First-principles data

[TASK] N on O's site near the interface of amorphous Al2O3 on amorphous InGa3Zn2O8, 0.7 Å into the amorphous Al2O3 from interface 1, at a site bonded to 3 Al (remark: one site in one model; shallow levels aren't counted; includes a wider rearrangement of the stack; a more oxidized form may be more stable; a charge that is stable in HSE06 wasn't tried in r2SCAN): lowest-formation-energy charge state with the Fermi level at the valence band edge of amorphous InGa3Zn2O8 = 5 e, q at EF = E_CBM of amorphous InGa3Zn2O8 = -1 e
[TASK] interstitial O near the interface of amorphous HfO2 on amorphous InGa3Zn2O8, 0.3 Å into the amorphous InGa3Zn2O8 from interface 1, bonded to 1 O + 2 Zn at charge +1, bonded to 2 Hf + 2 Zn at charge -2 (remark: one site in one model; shallow levels aren't counted; includes a wider rearrangement of the stack): lowest-formation-energy charge state with the Fermi level at the valence band edge of amorphous InGa3Zn2O8 = 1 e, q at EF = E_CBM of amorphous InGa3Zn2O8 = -2 e